First-principles data

With PBEsol, we obtain for BaPdAlSi₂ (space group I4mm, #107) (remark: without LO-TO splitting) a highest phonon wavenumber at q = 0 (without LO–TO splitting) of 309 cm-1.

Calculations on CaGa3Ge (space group Cm) with PBEsol (remark: without LO-TO splitting) yield a highest phonon wavenumber at q = 0 (without LO–TO splitting) of 237 cm-1.

Calculations on rhombohedral Cd$_3$Zn$_2$S$_4$Se (space group R3m, No. 160) with PBEsol (remark: without LO-TO splitting) yield a highest phonon wavenumber at q = 0 (without LO–TO splitting) of 330 cm-1.

With PET-OMat-S (machine-learned potential), we obtain for MoRu4Co (space group R3) (remark: without LO-TO splitting) a highest phonon wavenumber at q = 0 (without LO–TO splitting) of 230 cm-1.

Calculations on TlSe-type In$_{0.5}$Ga$_{0.5}$Te (space group I4/mcm, No. 140) (P = 2 GPa) with MACE-MPA-0 (machine-learned potential) (remark: without LO-TO splitting) yield a highest phonon wavenumber at q = 0 (without LO–TO splitting) of 215 cm-1.

With HSE06, we obtain for tetragonal Cu$_2$MnSiSe$_4$ (space group I$\bar{4}$2m, No. 121) (+1.6% biaxial strain parallel to (001)) (remark: without LO-TO splitting) a highest phonon wavenumber at q = 0 (without LO–TO splitting) of 410 cm-1.

With AM05, we obtain for FrRbAg2Te2 (space group P-3m1) (at 4.5 GPa) (remark: without LO-TO splitting) a highest phonon wavenumber at q = 0 (without LO–TO splitting) of 165 cm-1.

With PBEsol, we obtain for HfZr3N (space group Pm-3m) (remark: without LO-TO splitting) a highest phonon wavenumber at q = 0 (without LO–TO splitting) of 503 cm-1.